{"compound": "Ag1 H2 P1 Sr2", "space_group": "P63/mmc, no. 194", "method": "r2SCAN+rVV10", "computed energy gap [eV]": 0.39}
{"compound": "melilite-type Sr2ZnSi2O7", "method": "an optimally tuned hybrid with spin-orbit coupling", "computed energy gap [eV]": 7.55}
{"compound": "Au1 Na1 Te2", "space_group": "P4/mbm, no. 127", "method": "r2SCAN+rVV10", "computed energy gap [eV]": 0.38}
{"compound": "KVF6", "space_group": "R-3", "method": "DFT-HSE06", "computed energy gap [eV]": 5.01}